First-principles data

Q: What does RPBE give for the •Si≡Si3 defect near the HfO<sub>2</sub>/Si(001) interface (0.7 Å into the Si from interface 2, the lower (001) face of Si against HfO2, total charge 0, reaction: Si• + HCl → Si-Cl + H) (remark: one path at one site in one model; not checked against measurements)?
A: The reaction energy for infinitely separated reactants and products is 1.03 eV.

Q: What does HISS give for the •Ge≡Ge3 defect near the GeO<sub>2</sub>/Ge(001) interface (1.5 Å into the Ge from interface 2, total charge 0, reaction: Ge• + HCl → Ge-Cl + H) (remark: one path at one site in one model; an end point may not be fully relaxed; not checked against measurements)?
A: The reaction energy for infinitely separated reactants and products is 1.80 eV.